Computed values

Within r2SCAN+rVV10, one H2 molecule in Si4O5N2 in the amorphous state (bottleneck in one glass cell, saddle-point geometry, ring composition 7 Si + 3 N + 4 O, center-to-nearest-atom distance 2.16 Å in the unperturbed host, shortest contact r(H···O) = 2.17 Å) (remark: a learned potential made the glass; the top is approximate, as no saddle converged) is found to have an atoms-in-molecules (AIM) net molecular charge of -0.01 e, an internuclear distance of the molecule's bond of 0.736 angstrom, a maximum atomic displacement of the glass of 0.17 angstrom and a host strain energy of 0.14 eV.
One HF molecule in hydrogenated amorphous silicon carbide (SiC:H) with 42% H (modelled as Si40C44H60) (at one cell's bottleneck, centred 1.13 Å from the nearest atom of the undisturbed glass, closest contact H to H 1.68 Å, at the transition state) was studied in r2SCAN+rVV10 (remark: the glass is a bond-switching model), where its atoms-in-molecules (AIM) net molecular charge equals -0.05 e, its internuclear distance of the molecule's bond equals 0.945 angstrom, its maximum atomic displacement of the glass equals 1.02 angstrom and its host strain energy equals 0.59 eV.
One HF molecule in organosilicate glass (SiCOH) with two methyl groups to three Si (modelled as Si27C18O45H54) (at one cell's bottleneck, centred 2.43 Å from the nearest atom of the undisturbed glass, closest contact H to H 2.20 Å, at the transition state) was studied in r2SCAN+rVV10 (remark: the glass is a bond-switching model; a lower path may be missing), where its atoms-in-molecules (AIM) net molecular charge equals -0.02 e, its internuclear distance of the molecule's bond equals 0.933 angstrom, its maximum atomic displacement of the glass equals 0.23 angstrom and its host strain energy equals 0.02 eV.
Within r2SCAN+rVV10, one H2O molecule in P-doped silica glass (PSG, atomic P/Si = 1/8, Si32P4O74 supercell) (guest at the saddle point in one glass model's migration bottleneck, inside a ring with 8 Si and 8 O members, centred 1.46 Å from the nearest atom before gas insertion, tightest contact H to O 1.56 Å) (remark: the glass is a bond-switching model; a lower path may be missing) is found to have an atoms-in-molecules (AIM) net molecular charge of -0.01 e, a longest intramolecular bond length of 0.998 angstrom, a maximum atomic displacement of the glass of 0.88 angstrom and a host strain energy of 1.80 eV.
Within r2SCAN+rVV10, one triplet O2 molecule in carbon-bridged OSG (SiCOH) with bridging CH2:O = 1:3 (model Si32C16O48H32) (at one cell's bottleneck, in a ring of 7 Si, 1 C and 6 O atoms, centred 2.02 Å from the nearest atom of the undisturbed glass, closest contact O to H 2.19 Å, at the transition state) (remark: the glass is a bond-switching model; the search can miss sites where the gas takes an electron or reacts) is found to have an atoms-in-molecules (AIM) net molecular charge of -0.04 e, a ratio of the molecule's spin magnetic moment to its gas-phase value of 0.98, an internuclear distance of the molecule's bond of 1.224 angstrom, a maximum atomic displacement of the glass of 0.56 angstrom and a host strain energy of 0.42 eV.
One NO molecule in amorphous carbon-doped silicon oxide (SiCOH) with a methyl/Si molar ratio of one third (represented by Si30C10O55H30) (solute at rest in its lowest-energy site in one amorphous cell, centred 2.2 Å from the nearest atom of the solute-free host, minimum solute–host separation r(O–H) = 2.57 Å) was studied in r2SCAN+rVV10 (remark: the glass is a bond-switching model; the search can miss sites where the gas takes an electron or reacts; a lower site may be missing), where its atoms-in-molecules (AIM) net molecular charge equals -0.02 e, its ratio of the molecule's spin magnetic moment to its gas-phase value equals 0.97, its internuclear distance of the molecule's bond equals 1.167 angstrom, its maximum atomic displacement of the glass equals 0.47 angstrom and its host strain energy equals 0.03 eV.
Within r2SCAN+rVV10, one triplet O2 molecule in amorphous SiO2 (at one cell's lowest site, centred 3.25 Å from the nearest atom of the undisturbed glass, closest contact O to O 3.23 Å, at rest) (remark: a learned potential made the glass; the search can miss sites where the gas takes an electron or reacts) is found to have an atoms-in-molecules (AIM) net molecular charge of 0.00 e, a ratio of the molecule's spin magnetic moment to its gas-phase value of 1, an internuclear distance of the molecule's bond of 1.225 angstrom, a maximum atomic displacement of the glass of 0.02 angstrom and a host strain energy of 0.00 eV.
One CO2 molecule in amorphous Si28B24N54C8H10 cell representing SiBCN with 8 at.% H (solute at rest in its lowest-energy site in one amorphous cell, centred 2.78 Å from the nearest atom of the solute-free host, minimum solute–host separation r(O–H) = 2.41 Å) was studied in r2SCAN+rVV10 (remark: the glass is a bond-switching model; for the intact gas, which may also react with the glass), where its atoms-in-molecules (AIM) net molecular charge equals -0.03 e, its longest intramolecular bond length equals 1.171 angstrom, its maximum atomic displacement of the glass equals 0.10 angstrom and its host strain energy equals 0.01 eV.
One NH3 molecule in F-doped silicon oxide (SiOF) with 7 at.% F (amorphous Si36F8O68 model) (bottleneck in one glass model, ring made of 10 Si and 10 O atoms, centred 1.72 Å from the nearest unperturbed host atom, closest guest–host contact N–Si at 2.00 Å, transition-state structure) was studied in r2SCAN+rVV10 (remark: the glass is a bond-switching model), where its atoms-in-molecules (AIM) net molecular charge equals 0.06 e, its longest intramolecular bond length equals 1.026 angstrom, its maximum atomic displacement of the glass equals 0.76 angstrom and its host strain energy equals 2.27 eV.
Within r2SCAN+rVV10, one HCl molecule in amorphous SiCN:H with a hydrogen content of 39 at.% (simulation cell Si36N22C28H54) (solute at rest in its lowest-energy site in one amorphous cell, centred 2.37 Å from the nearest atom of the solute-free host, minimum solute–host separation r(H–N) = 2.00 Å) (remark: the glass is a bond-switching model; for the intact gas, which may also react with the glass) is found to have an atoms-in-molecules (AIM) net molecular charge of -0.04 e, an internuclear distance of the molecule's bond of 1.326 angstrom, a maximum atomic displacement of the glass of 0.24 angstrom and a host strain energy of 0.09 eV.
Within r2SCAN+rVV10, one NH3 molecule in amorphous Si40O40N18C10H14 cell representing SiOCN with 11 at.% H (at one cell's bottleneck, in a ring of 8 Si, 2 C, 1 N and 5 O atoms, centred 2.22 Å from the nearest atom of the undisturbed glass, closest contact H to N 1.91 Å, at the transition state) (remark: the glass is a bond-switching model) is found to have an atoms-in-molecules (AIM) net molecular charge of 0.00 e, a longest intramolecular bond length of 1.020 angstrom, a maximum atomic displacement of the glass of 1.23 angstrom and a host strain energy of 0.48 eV.
One N2 molecule in SiO2 glass with six Si atoms per OH group (represented by Si36O75H6) (solute at rest in its lowest-energy site in one amorphous cell, centred 3.23 Å from the nearest atom of the solute-free host, minimum solute–host separation r(N–O) = 3.16 Å) was studied in r2SCAN+rVV10 (remark: the glass is a bond-switching model), where its atoms-in-molecules (AIM) net molecular charge equals -0.01 e, its internuclear distance of the molecule's bond equals 1.112 angstrom, its maximum atomic displacement of the glass equals 0.05 angstrom and its host strain energy equals 0.00 eV.
Within r2SCAN+rVV10, one Cl2 molecule in amorphous SiOC (9 at.% C, no H, modeled as Si42C10O64) (solute at rest in its lowest-energy site in one amorphous cell, centred 3.26 Å from the nearest atom of the solute-free host, minimum solute–host separation r(Cl–O) = 3.04 Å) (remark: the glass is a bond-switching model; for the intact gas, which may also react with the glass) is found to have an atoms-in-molecules (AIM) net molecular charge of 0.00 e, an internuclear distance of the molecule's bond of 1.986 angstrom, a maximum atomic displacement of the glass of 0.05 angstrom and a host strain energy of 0.01 eV.
Within r2SCAN+rVV10, one triplet O2 molecule in hydrogenated a-C containing 36 atom % H (C96H54 supercell) (solute at rest in its lowest-energy site in one amorphous cell, centred 2.58 Å from the nearest atom of the solute-free host, minimum solute–host separation r(O–H) = 2.51 Å) (remark: the glass is a bond-switching model; the search can miss sites where the gas takes an electron or reacts) is found to have an atoms-in-molecules (AIM) net molecular charge of -0.12 e, a ratio of the molecule's spin magnetic moment to its gas-phase value of 0.95, an internuclear distance of the molecule's bond of 1.238 angstrom, a maximum atomic displacement of the glass of 0.02 angstrom and a host strain energy of 0.00 eV.
Within r2SCAN+rVV10, one triplet O2 molecule in H12Si108 model of a-Si:H with 10% H (solute at rest in its lowest-energy site in one amorphous cell, centred 2.67 Å from the nearest atom of the solute-free host, minimum solute–host separation r(O–H) = 2.56 Å) (remark: a learned potential made the glass; the search can miss sites where the gas takes an electron or reacts; for the intact gas, which may also react with the glass) is found to have an atoms-in-molecules (AIM) net molecular charge of -0.12 e, a ratio of the molecule's spin magnetic moment to its gas-phase value of 0.95, an internuclear distance of the molecule's bond of 1.234 angstrom, a maximum atomic displacement of the glass of 0.05 angstrom and a host strain energy of 0.00 eV.
One HCl molecule in carbon-doped oxide (SiCOH) with one CH3 per Si (amorphous Si22C22O33H66 model) (solute at rest in its lowest-energy site in one amorphous cell, centred 2.17 Å from the nearest atom of the solute-free host, minimum solute–host separation r(H–O) = 1.88 Å) was studied in r2SCAN+rVV10 (remark: the glass is a bond-switching model), where its atoms-in-molecules (AIM) net molecular charge equals -0.03 e, its internuclear distance of the molecule's bond equals 1.303 angstrom, its maximum atomic displacement of the glass equals 0.78 angstrom and its host strain energy equals 0.11 eV.